When WSe$_{2}$ (tungsten(IV) selenide) in P6$_{3}$/mmc, hexagonal (2H polytype, pure shear stress on the (10$\bar{1}$0) plane in the [$\bar{1}$2$\bar{1}$0] direction) is calculated with optB88-vdW (remark: the same calculation in r2SCAN+rVV10 missed its lab check), the ideal shear strength (ISS) taken as the first peak in true stress is 8.94 GPa.